First-principles data

Cu substituting for Sc at the coincidence interface of Al3Sc(111) with N-terminated WC-type TaN(0001), one solute atom per 0.87 nm², matched at 1:4 surface cells, rotated by 0°, TaN strained by -1.6% and -1.6% by DFT-r2SCAN (remark: not checked against measurements; an idealized interface, with no sites tried inside the TaN; the conductor would break within itself first; the fracture surfaces are metastable) => surface segregation energy of a substitutional solute from bulk Al₃Sc onto the Al₃Sc fracture surface (< 0 when bound) -0.56 eV